When a Ga atom (bonded to 4 O at 1.84 to 1.89 Å) in amorphous phase of InGaZnO<sub>4</sub> (270 K/ps quench) (quenched structure 8, no defects) is calculated with r²SCAN with semicore states (remark: such values missed their lab check; a learned potential made the glass), the NQCC C_Q for Ga-71 is 19.3 MHz.